Compound; Symmetry; System; Theory; Density of states within about 0.4 eV of the Fermi level [states/eV per atom]
1T-NbS2; -; +1% biaxial strain in the (0001) plane; PBE+D3(BJ); 0.513
Nb2N; P-3m1, No. 164; vanadium replacing Nb, 1 out of 18; RPBE; 0.479